Simulation summary

formula  space group  system  functional  remark  result
Zn2SnGeN4  #31  -  PET-MAD-S 1.6 (machine-learned potential)  -  Hill shear modulus 84.24 GPa; Hill Young's modulus EH 215.6 GPa; ν_VRH 0.280; aggregate compressional wave velocity VP 6.582 km s⁻¹; transverse elastic wave velocity in the polycrystal 3.639 km s⁻¹; elastic-constant Debye temperature TD 522.4 K
W2PtAl3  #166  -  MACE-MPA-0 (machine-learned potential)  -  Hill shear modulus 62.67 GPa; Hill Young's modulus EH 174.7 GPa; c11 346.4 GPa; c12 259.2 GPa; c13 216.4 GPa; c33 400.3 GPa
MoPt3  #221  -  MACE-MPA-0 (machine-learned potential)  -  Hill shear modulus 97.28 GPa; Hill Young's modulus EH 260.9 GPa; c11 374.1 GPa; c12 223.0 GPa; c44 115.2 GPa; ν_VRH 0.341
Mn3CdGe2  #191  -  SevenNet-0 (machine-learned potential)  -  Hill shear modulus 40.80 GPa; Hill Young's modulus EH 104.9 GPa; c11 103.0 GPa; c12 47.86 GPa; c13 68.47 GPa; c33 217.6 GPa
Ti3Co2PdSi3  #38  -  MACE-MPA-0 (machine-learned potential)  -  Hill shear modulus 83.29 GPa; Hill Young's modulus EH 217.3 GPa; ν_VRH 0.305; aggregate compressional wave velocity VP 6.955 km s⁻¹; transverse elastic wave velocity in the polycrystal 3.686 km s⁻¹; elastic-constant Debye temperature TD 513.7 K
Sb2In2Se3Te3  #160  -  MACE-MPA-0+D3(BJ) (machine-learned potential)  -  Hill shear modulus 14.23 GPa; Hill Young's modulus EH 37.01 GPa; c11 62.41 GPa; c12 31.65 GPa; c13 19.37 GPa; c33 33.35 GPa
TiFe2Ge  #225  constrained to the HfFe2Ge lattice  DFT (LDA)  doubtful: differences from other cells or methods may come from unequal k-meshes, smearings or other settings  Hill shear modulus 98.88 GPa; Hill Young's modulus EH 245.1 GPa; c11 297.8 GPa; c12 86.03 GPa; c44 94.46 GPa
AgRuNi2C  #123  -  MACE-MPA-0 (machine-learned potential)  -  Hill shear modulus 68.21 GPa; Hill Young's modulus EH 182.0 GPa; c11 270.2 GPa; c12 135.7 GPa; c13 112.9 GPa; c33 394.1 GPa